First-principles data

ZnO (wurtzite), Cd content 8.33% of cation sites ((0001) film, -2% epitaxial strain, one Zn44Cd4O48 SQS supercell) was studied in DFT (LDA) (remark: not checked against measurements), where its stiffened longitudinal acoustic velocity along c equals 6.75 km s⁻¹.